Simulation summary

formula, space group, system, functional, remark, result
monoclinic LaBiO2Se, No. 11, -, PBEsol+D3, doubtful: it includes the strain energy of another functional's geometry, formation enthalpy -2.09 eV atom⁻¹
(0001) eta-TiNi3 surface, No. 194, 14.4 Å thick film, GGA-PBEsol, -, density of states N(E) averaged over approximately EF ± 0.2 eV 0.635 states/eV per atom
monoclinic WMoSe2Te2, No. 8, "2D sheet, 1L", GW (G₀W₀@r2SCAN), -, computed band gap 1.98 eV
tetragonal Sc4PdPt17Bi2, No. 107, -, optB86b-vdW, -, density of states N(E) averaged over approximately EF ± 0.4 eV 0.524 states/eV per atom
monoclinic Mg2RuCoSb2, No. 15, "substitutional copper on the cobalt site, substitution level 1/4", GGA-PBEsol, -, substitutional energy 0.26 eV
monoclinic Mg6SeSTe4, No. 8, -, HSE, -, formation enthalpy -1.16 eV atom⁻¹
tetragonal TaCu2Al, No. 99, "neutral antisite tantalum on the aluminum sublattice, periodic cell with 32 atoms", LDA, -, density of states N(E) averaged over approximately EF ± 0.4 eV 0.413 states/eV per atom
(010) monoclinic Y3Co2Sn3 surface, No. 12, 4.3 Å thick film, HSE, -, density of states N(E) averaged over approximately EF ± 0.2 eV 0.612 states/eV per atom